r2SCAN with independent particles and HSE06's gap gives Ba5(BO3)3Br (C2221) (gap: HSE06, wavelength: 589, thickness: 500) a polarization anisotropy of the absorption onset of 0.04 eV, an optical absorption coefficient α at 589 nm of 0.00 per μm, a photovoltaic efficiency limit for an absorber thickness of 500 nm of 0.0 %, an ion-clamped dielectric constant within the independent-particle approximation (IPA) of 3.08 and an Abbe number V<sub>d</sub> of 50.9.
r2SCAN+rVV10 with independent particles and HSE06's gap predicts that Ga<sub>2</sub>SiSe (I-42d) (gap: HSE06, wavelength: 2000, thickness: 500) has a polarization anisotropy of the absorption onset of 0.06 eV, an optical absorption coefficient α at 2000 nm of 0.00 per μm, a photovoltaic efficiency limit for an absorber thickness of 500 nm of 20.4 % and an ion-clamped dielectric constant within the independent-particle approximation (IPA) of 10.37.